DFT results

| Formula | Symmetry | Case | Functional | Remark | Result |
|---|---|---|---|---|---|
| In₂Hf(010) slab | No. 65 | film thickness 13.5 Å | rMS-RPBEl | - | N(E) within ~0.2 eV of E_F 0.407 states/eV per atom |
| Ag₃CuN₄C₄O₄ | No. 2 | - | rev-vdW-DF2 | doubtful | m_h* (harmonic average over directions) 1.029 mₑ |
| Bi₂KRbO₄(100) slab | No. 5 | film thickness 16.3 Å | HISS+SOC | - | calculated E_g^dir 3.328 eV |
| MoNb₄(110) slab | No. 87 | film thickness 15.4 Å | HSE12 | doubtful: it includes the strain energy of another functional's geometry | surface energy per unit area 2.6 J/m2 |
| ordered In₀.₂Al₀.₈P | No. 82 | - | HISS | - | calculated bandgap 2.7 eV |
| ZnKP | - | thin film exposing the (112̄0) face, slab thickness of about 10 Å, surface indexed in the ordered cell | SCAN+rVV10 | - | ionization potential (IP) 3.8 eV |
| GaInFe₆B | No. 174 | - | PET-OMat-S (machine-learned potential) | - | bulk elastic modulus 118 GPa |
| MgBaO₂(001) slab | No. 62 | film thickness 12.0 Å | HSE06 | - | calculated E_g^dir 4.314 eV |
| B11 TiAg | P4/nmm | - | OFR2 | - | N(E) within ~0.4 eV of E_F 0.557 states/eV per atom |
| IrRhCo2 | I-4m2 | - | PBEsol | - | N(E) within ~0.4 eV of E_F 1.398 states/eV per atom; spin polarization around the Fermi energy -9.94 %; maximum site-projected spin moment 1.107 Bohr magnetons |
| CuAgSb | No. 129 | - | PET-OMat-S (machine-learned potential) | - | G_Hill 21.85 GPa; E_Hill 60.23 GPa; elastic stiffness c11 110.1 GPa; elastic stiffness c12 68.63 GPa; elastic stiffness c13 62.87 GPa; elastic stiffness c33 136.0 GPa |
| NiSi₂ | No. 139 | ε_biaxial = -0.75%, strain plane (001) | WC | - | N(E) within ~0.4 eV of E_F 0.287 states/eV per atom |
| Sc3Zn4SnSi | P-6 | - | PBEsol+SOC | doubtful: it includes the strain energy of another functional's geometry | excess enthalpy over a mechanical mixture of P6̄2m Sc₃Zn₄Si₂ and P6̄2m Sc₃Zn₄Sn₂ 4.211 meV/atom |
| Sn₂Si₅CGe₆ | No. 1 | neutral missing Si atom (VSi) (site 5 of 5), pure-element reservoirs, 28-atom supercell | PBEsol | - | defect formation energy 0.8 eV |
| Mn3Fe3Ni4 | P4/mmm | (110) surface, 3.5 Å film | HISS | doubtful | E_vac − E_F 4.1 eV |
| Tl₅F₃Br₂(010) slab | No. 12 | film thickness 4.3 Å | HSE06 | - | calculated bandgap 4.3 eV |
| Ti3CuZn2 | P4/mmm | neutral Cu-on-Zn antisite, 24-atom cell, from the pure elements | MACE-MPA-0 (machine-learned potential) | - | defect formation energy 0.4 eV |
| RbKMgH4 | I4mm | neutral Mg vacancy, 63-atom cell | PBEsol | - | mean outward relaxation of the nearest neighbours around the defect 0.263 Å; maximum change in position of a host atom 0.549 Å |
| WMnFeAl | F-43m | - | MACE-MPA-0 (machine-learned potential) | - | lowest optical phonon frequency at Γ (imaginary shown as negative) 164.1 1/cm |
| AlTi₂N | No. 160 | neutral missing Ti atom (VTi) (site 1 of 2), 28 atoms/cell | PBEsol | - | N(E) within ~0.4 eV of E_F 0.466 states/eV per atom |
| KClF₂(112̄0) slab | No. 166 | film thickness 8.6 Å | SCAN+rVV10 | - | calculated E_g^dir 3.864 eV |
| Pd₃Co₃V₄ | No. 6 | - | r2SCAN | doubtful: it includes the strain energy of another functional's geometry | excess enthalpy over a mechanical mixture of Cmcm V₂Co₃ and Cmcm V₂Pd₃ 39.33 meV/atom |
| CuNi₂(001) slab | No. 15 | film thickness 10.1 Å | HSE06 | doubtful: the cells may be in different spin or electronic states, so their differences needn't come from the stated change | magnetic moment per atom 0.6 Bohr magnetons per atom |
| Sc3Co2RhPt6 | C2/m | - | PBEsol | - | magnetic moment per atom 0.3 Bohr magnetons per atom |